Calculated properties

1. the gas-phase silylation Ta(CH3O)5 + Si2H6 → Ta(CH3O)4(SiH3) + SiH3OCH3: ωB97X-D3(BJ) ΔS_r(T = 298 K, P = 1 bar) 15.3 J/(mol K), vibrational zero-point term in Δ_rH 2.6 kJ/mol
2. the gas-phase oxidative addition Rh(Me-amd)(CO) + GeH4 → RhH(Me-amd)(GeH3)(CO), Me-amd: N,N'-dimethylacetamidinate: ωB97X-D3(BJ) ΔS_r(T = 298 K, P = 1 bar) -151.5 J/(mol K), vibrational zero-point term in Δ_rH 7.3 kJ/mol
3. vapor-phase exchange reaction [Ni(acac)2] + SiH2I2 → [Ni(acac)I] + SiH2IOC(CH3)(CHC(CH3)(O)), acac: acetylacetonate: ωB97X-D3(BJ) (remark: a ground state's spin is unsure) ΔS_r(T = 298 K, P = 1 bar) 12.6 J/(mol K), vibrational zero-point term in Δ_rH 3.7 kJ/mol
4. the gas-phase ligand exchange GaH2(CH3) + BH3 → GaH3 + BH2CH3: ωB97X-D3(BJ) ΔS_r(T = 298 K, P = 1 bar) -2.6 J/(mol K), vibrational zero-point term in Δ_rH 0.0 kJ/mol
5. abstraction reaction NbI5 + CH3 → NbI4 + CH3I in the gas phase: ωB97X-D3(BJ) ΔS_r(T = 298 K, P = 1 bar) 8.9 J/(mol K)
6. gas-phase formation of Ti(NH2)2I2 and HI from Ti(NH2)I3 and NH3 by protonolysis: ωB97X-D3(BJ) ΔS_r(T = 298 K, P = 1 bar) -8.2 J/(mol K), vibrational zero-point term in Δ_rH -11.4 kJ/mol
7. gas-phase ligand exchange Co(Me-amd)2 + BH3 → CoH(Me-amd) + BH2N(C(CH3)(NCH3))(CH3), Me-amd: N,N'-dimethylacetamidinate: ωB97X-D3(BJ) ΔS_r(T = 298 K, P = 1 bar) 47.5 J/(mol K), vibrational zero-point term in Δ_rH 4.2 kJ/mol
8. the gas-phase protolysis SiH2ClNH2 + NH3 → SiH2(NH2)2 + HCl: ωB97X-D3(BJ) ΔS_r(T = 298 K, P = 1 bar) -3.6 J/(mol K), vibrational zero-point term in Δ_rH -8.8 kJ/mol
9. gas-phase formation of Sc(OH)3 and HCl from Sc(OH)2Cl and H2O by protonolysis: ωB97X-D3(BJ) (remark: a structure keeps a stray imaginary mode) ΔS_r(T = 298 K, P = 1 bar) -5.5 J/(mol K), vibrational zero-point term in Δ_rH -9.5 kJ/mol
10. gas-phase ligand exchange Sc(Me-amd)3 + AlH3 → ScH(Me-amd)2 + AlH2(Me-amd), Me-amd: N,N'-dimethylacetamidinate: ωB97X-D3(BJ) ΔS_r(T = 298 K, P = 1 bar) 34.6 J/(mol K), vibrational zero-point term in Δ_rH 4.4 kJ/mol
11. vapor-phase ligand metathesis of RhCl3 with GeH4 giving RhHCl2 and GeH3Cl: ωB97X-D3(BJ) (remark: a ground state's spin is unsure) ΔS_r(T = 298 K, P = 1 bar) 31.2 J/(mol K), vibrational zero-point term in Δ_rH 0.0 kJ/mol
12. gas-phase addition reaction of OsO4 with HI giving OsO3(OH)I: ωB97X-D3(BJ) ΔS_r(T = 298 K, P = 1 bar) -125.0 J/(mol K), vibrational zero-point term in Δ_rH 17.9 kJ/mol
13. gas-phase reaction Mo(cyclo[CH2CHCHCHCHCHCH])(CO)2 + Si(OH)(CH3)(OSiH3)2 → MoH(cyclo[CH2CHCHCHCHCHCH])(OSi(CH3)(OSiH3)2)(CO)2, second reactant: a molecular model of a silanol beside a methyl; surface modeled: a low-k organosilicate: ωB97X-D3(BJ) (remark: the path may end in a higher isomer of the product) ΔS_r(T = 298 K, P = 1 bar) -213.5 J/(mol K), vibrational zero-point term in Δ_rH -0.7 kJ/mol
14. gas-phase silyl group transfer between NbBr5 and Si2Cl6 producing Nb(SiCl3)Br4 and SiBrCl3: ωB97X-D3(BJ) (remark: an atom bridges the metal and another atom in the product) ΔS_r(T = 298 K, P = 1 bar) 5.5 J/(mol K), vibrational zero-point term in Δ_rH 0.6 kJ/mol
15. abstraction reaction Al(C2H5)3 + NH2 → Al(CH3CH)(C2H5)2 + NH3 in the gas phase: ωB97X-D3(BJ) ΔS_r(T = 298 K, P = 1 bar) 7.7 J/(mol K), vibrational zero-point term in Δ_rH 7.2 kJ/mol
16. gas-phase formation of SiHI2OCH2CH3 and H2 from SiH2I2 and CH3CH2OH by protonolysis: ωB97X-D3(BJ) ΔS_r(T = 298 K, P = 1 bar) -48.7 J/(mol K), vibrational zero-point term in Δ_rH -17.3 kJ/mol
17. gas-phase formation of GeClI3 and HCl from GeCl2I2 and HI by protonolysis: ωB97X-D3(BJ) ΔS_r(T = 298 K, P = 1 bar) -7.6 J/(mol K), vibrational zero-point term in Δ_rH 1.8 kJ/mol
18. vapor-phase ligand metathesis of In(C2H5)2F with Zn(C2H5)2 giving In(C2H5)3 and Zn(C2H5)F: ωB97X-D3(BJ) ΔS_r(T = 298 K, P = 1 bar) -12.0 J/(mol K), vibrational zero-point term in Δ_rH -1.1 kJ/mol
19. vapor-phase ligand metathesis of Ti(CH3)Cl3 with SiH(CH3)3 giving TiH(CH3)Cl2 and SiCl(CH3)3: ωB97X-D3(BJ) ΔS_r(T = 298 K, P = 1 bar) 16.4 J/(mol K), vibrational zero-point term in Δ_rH -6.3 kJ/mol
20. vapor-phase ligand metathesis of MoF5 with SiCl4 giving MoClF4 and SiCl3F: ωB97X-D3(BJ) ΔS_r(T = 298 K, P = 1 bar) 4.5 J/(mol K), vibrational zero-point term in Δ_rH 2.2 kJ/mol
21. gas-phase protolysis Ir(acac)(cod) + HN(CH3)2 → Ir(N(CH3)2)(cod) + Hacac, Hacac: acetylacetone (enol), acac: acetylacetonate, cod: 1,5-cyclooctadiene: ωB97X-D3(BJ) ΔS_r(T = 298 K, P = 1 bar) 27.0 J/(mol K), vibrational zero-point term in Δ_rH -6.2 kJ/mol
22. gas-phase ligand-exchange pathway from Ni(CH2CHCH2)2 + SiH3N(CH3)2 to Ni(CH2CHCH2)(N(CH3)2) + SiH3CH2CHCH2: ωB97X-D3(BJ) (ωB97X-V for some structures) ΔS_r(T = 298 K, P = 1 bar) 31.5 J/(mol K), vibrational zero-point term in Δ_rH -3.7 kJ/mol
23. gas-phase reaction Cu(dmap)2 + CH3 → Cu(CH3N(CH3)CH2C(CH3)O)(dmap) + CH4, dmap: 1-dimethylamino-2-propoxide: ωB97X-D3(BJ) ΔS_r(T = 298 K, P = 1 bar) 8.2 J/(mol K), vibrational zero-point term in Δ_rH 3.4 kJ/mol
24. gas-phase formation of Ir(NH2)2F4 and HF from Ir(NH2)F5 and NH3 by protonolysis: ωB97X-D3(BJ) ΔS_r(T = 298 K, P = 1 bar) -12.4 J/(mol K), vibrational zero-point term in Δ_rH -5.6 kJ/mol